First-principles data

- Na3PS4 (I-43m): r2SCAN shortest P–S bond length 2.06 Å, shortest Na–S bond length 2.85 Å